* Cu₂MnGaS₄ (#121): r²SCAN rms vibrational amplitude of sulfur in the c direction at 298 K 0.099 Å, r.m.s. amplitude of thermal vibration of S transverse to the c-axis at T = 298 K 0.099 Å
* SrNb₄O₆ (#123): r²SCAN ħω_p,a 3.7 eV, plasma energy along the c axis 0.63 eV
* sulvanite Cu3NbTe4 (P-43m), at 600 K: r2SCAN+rVV10 force from third-order IFCs as % of that from second-order IFCs at classical thermal displacements 27, 4ph percentage of the scattering rate of heat-carrying modes 15, tunnelling contribution as a percentage of thermal conductivity 3
* olivine-type Mg₂SiS₄ (#62), holes: r2SCAN + spin-orbit coupling peak thermoelectric power factor per relaxation time at room temperature 4.2 ×10¹⁰ W/(m K² s), peak thermoelectric power factor per relaxation time at 600 K 12 ×10¹⁰ W/(m K² s), peak thermoelectric power factor per relaxation time at 900 K 19 ×10¹⁰ W/(m K² s)